Calculated properties

Within DD-PBE0 on HSE06 geometries, a complex of lanthanum substituting for zirconium and the oxygen vacancy (La_Zr–V_O) in m-zirconia (charge +2, spin 1/2, on the O site with 3 Zr at a mean 2.09 Å, about C1 symmetry, nucleus: Zr with 6 O at 1.98 to 2.15 Å, 2.15 Å from the atom with the most spin) (remark: the isotropic part is numerically unsure by about 3 MHz; the isotropic part lacks core polarization) is found to have an isotropic component of the ⁹¹Zr hyperfine tensor of 11.3 MHz.